DFT results

| crystal | case | method | remark | IR band intensity per simulation cell (electric field along the surface normal) [km/mol] |
|---|---|---|---|---|
| α-cristobalite SiO2(101) with 4.9 single silanols per nm² | band of the bend of OH bonded to Hf and Si (one mode per cell) at the reacting site after the step Ga-O-H* + HfCl4 → Ga-O-HfCl3* + HCl (earlier: GaMe3 binds at O-H and loses Me as CH4, then H2O replaces the grafted group's Me with OH, releasing CH4 (twice)), 1.6 nm² cell | r2SCAN+rVV10 | not checked against measurements; the product may have lower forms | 34 |